Relaxed structures from a DFT study of a Si dangling bond (backed by three Si) near the interface of HfSiO4 on Si(001)

They can include metastable forms and reference structures, such as a clean host or a free molecule. Learned potentials proposed many of the starting structures, and made any amorphous part.

A reaction's end (H5Hf19O88Si123, charge -1), relaxed in HSE06:
235
Lattice="10.8885 0 0 0 10.8885 0 -1.2979 0.0441 32.6726" pbc="T T T"
O 1.208 3.941 0.119
O 3.599 6.831 0.102
O 9.254 1.429 0.175
Si 7.512 8.624 0.383
Si 0.252 5.224 0.495
Si 4.856 5.814 0.476
Si 5.691 10.185 0.481
Si 8.102 2.49 0.649
Si 10.33 0.32 0.732
Si 2.287 2.894 0.798
Si 2.56 7.939 0.756
Si 9.317 4.19 1.749
Si 6.47 1.232 1.778
Si 6.493 6.993 1.764
Si 3.856 4.18 1.929
Si 9.108 9.549 1.872
Si 3.854 9.552 1.871
Si 1.031 1.412 2.067
Si 1.095 6.749 2.082
Si 7.864 5.535 3.067
Si 5.2 2.701 3.16
Si 10.531 8.208 3.217
Si 2.463 10.891 3.244
Si 7.857 0.037 3.286
Si 10.567 2.85 3.304
Si 5.123 8.156 3.281
Si 2.501 5.448 3.402
Si 6.563 4.119 4.493
Si 3.805 1.4 4.578
Si 9.206 1.441 4.618
Si 9.184 6.831 4.559
Si 1.064 9.538 4.574
Si 6.491 9.547 4.615
Si 1.071 4.114 4.689
Si 3.814 6.854 4.71
Si 10.602 0.048 5.92
Si 5.21 5.446 5.942
Si 5.143 0.037 5.958
Si 2.439 2.722 5.981
Si 7.869 2.801 5.957
Si 10.565 5.506 5.957
Si 2.407 8.214 5.992
Si 7.855 8.183 5.958
Si 1.067 1.369 7.334
Si 6.511 1.412 7.296
Si 3.817 4.108 7.295
Si 9.231 4.136 7.336
Si 6.524 6.815 7.343
Si 1.041 6.851 7.321
Si 3.78 9.577 7.34
Si 9.241 9.564 7.278
Si 7.875 0.031 8.631
Si 2.435 5.479 8.631
Si 2.424 0.031 8.714
Si -0.293 2.754 8.677
Si 5.163 2.761 8.664
Si 7.883 5.475 8.72
Si -0.304 8.217 8.665
Si 5.144 8.192 8.682
Si 3.817 1.413 10.026
Si 9.208 1.382 10.016
Si 1.1 4.123 10.01
Si 3.764 6.827 10.032
Si 9.245 6.866 10.043
Si 6.535 9.562 10.021
Si 6.503 4.104 10.059
Si 1.056 9.538 10.052
Si -0.326 0.017 11.367
Si 5.178 0.047 11.369
Si 7.842 2.709 11.408
Si 2.486 2.793 11.375
Si -0.259 5.497 11.356
Si 5.132 5.482 11.396
Si 2.414 8.175 11.42
Si 7.878 8.203 11.411
Si 1.097 1.389 12.618
Si 9.242 4.125 12.646
Si 3.827 9.567 12.703
Si 6.48 1.362 12.832
Si 3.825 4.132 12.816
Si 1.063 6.81 12.809
Si 6.488 6.841 12.751
Si 9.223 9.568 12.789
Si -0.237 2.766 13.912
Si 2.439 0.05 13.986
Si 7.848 5.409 14.025
Si -0.328 8.179 14.143
Si 5.165 8.255 14.125
Si 5.148 2.755 14.226
Si 2.463 5.484 14.19
Si 7.836 10.869 14.196
Si 9.306 1.456 15.272
Si 1.051 4.043 15.402
Si 9.082 6.829 15.413
Si 1.15 9.566 15.374
Si 3.665 1.388 15.491
Si 3.856 6.883 15.528
Si 6.604 4.08 15.558
Si 6.514 9.497 15.674
Si -0.136 0.195 16.565
Si -0.505 5.308 16.561
Si 5.624 5.885 16.688
Si 8.357 2.97 16.781
Si 2.734 8.536 16.805
Si 4.889 10.795 16.813
Si 2.002 2.442 16.867
Si 7.323 7.548 16.876
O 9.357 4.208 17.22
O 0.895 1.267 17.322
O 3.838 9.65 17.511
H 9.983 10.341 17.593
O 0.304 6.185 17.66
O 5.347 0.815 18.105
O 8.213 2.058 18.095
H 5.24 5.525 18.075
O 2.071 8.211 18.265
O 2.35 2.964 18.357
O 7.637 7.533 18.488
Hf 0.587 7.165 19.293
O 3.154 0.646 19.623
Si 4.784 1 19.604
O -0.32 0.446 19.827
O 9.92 8.557 19.764
Hf 3.198 9.418 19.886
Hf 8.835 1.721 19.953
Hf 1.525 2.104 19.991
O 9.816 5.882 20.006
O 4.151 7.732 20.064
O 5.088 2.448 20.225
O -0.114 3.257 20.153
O 7.502 0.391 20.299
O 4.343 5.048 20.256
O 1.955 6.252 20.3
O 1.273 9.217 20.324
O 8.33 3.638 20.444
Hf 8.242 7.286 20.357
Si -0.226 9.84 20.497
O 5.201 10.539 20.468
Si 9.717 4.388 20.719
Si 3.519 6.375 20.722
Si 4.251 3.622 21.012
O 2.71 3.179 21.089
O 7.596 8.985 21.261
Si 6.623 10.36 21.438
O 7.058 6.226 21.658
O 1.388 0.948 21.884
O 3.172 9.765 22.048
O 9.331 1.649 22.101
O -0.616 9.9 22.055
O 9.959 4.732 22.291
O 3.62 6.595 22.296
O 9.294 7.358 22.338
O 4.91 3.874 22.503
O 5.742 9.243 22.599
Si 2.664 0.295 22.716
O 6.921 0.562 22.651
O 3.821 1.359 22.93
Si 8.026 1.659 23.122
Si 9.662 6.037 23.213
Hf 7.35 8 23.188
Hf -0.183 0.379 23.318
Hf 6.56 5.03 23.34
Hf 4.137 8.197 23.333
O 7.35 3.102 23.367
O 5.741 6.96 23.887
O 8.256 5.9 24.05
O 2.099 7.981 24.035
O 1.844 10.889 24.094
Hf 4.565 2.683 24.216
O 0.05 6.187 24.162
O 8.913 0.985 24.346
O 7.858 9.124 24.656
Si 1.34 6.813 24.884
O -0.24 10.016 24.945
O 5.66 1.297 25.021
O 5.626 4.375 25.163
O 2.425 5.654 25.22
O 3.984 9.212 25.167
O 3.002 3.116 25.332
Hf 1.754 9.423 25.738
Hf 8.866 10.304 25.808
Si 2.521 4.385 26.221
O 0.945 7.675 26.19
Si 5.904 1.085 26.582
Si 4.512 9.265 26.706
O 7.438 0.662 26.912
O 1.07 4.263 26.946
O -1.065 1.155 26.961
O 5.629 8.154 27.073
O 5.05 10.726 27.09
Hf 5.704 4.416 27.236
O 1.198 10.653 27.184
O 5.621 2.487 27.291
O 3.589 4.608 27.444
O 8.982 9.158 27.414
O 3.128 9.102 27.5
O 7.628 4.704 27.73
Si 0.205 0.769 27.831
O 1.122 2.006 28.415
Si 5.787 7.645 28.632
Hf 8.406 1.073 28.68
O 5.179 6.137 28.657
Hf 0.597 4.089 28.794
O 9.57 3.182 28.868
Si 8.475 8.871 28.916
Si 8.65 4.569 28.976
O 7.374 7.672 28.985
O 3.517 0.836 29.098
O -0.924 5.579 29.069
O -0.587 0.279 29.186
O 5.256 3.806 29.544
O 7.845 10.249 29.464
Si 2.291 1.688 29.606
O 4.887 8.566 29.576
Hf 3.675 5.038 29.743
O 1.615 5.708 29.653
Hf 3.35 9.784 29.747
O 7.151 2.043 29.757
O -1.09 8.487 29.835
O 2.399 3.302 29.901
O 1.609 8.788 29.95
O 7.734 4.494 30.311
Si 6.547 3.363 30.425
Hf 0.179 7.011 30.44
O 1.548 0.68 30.636
Hf 0.176 10.097 30.778
O 3.951 5.386 31.614
O 3.813 10.257 31.615
O -0.93 6.077 31.747
O 6.124 3.152 31.956
O 0.407 8.418 32.078
O -1.052 10.785 32.081
H 6.833 6.377 32.229
H 6.961 5.637 32.269
H 1.689 2.242 32.371
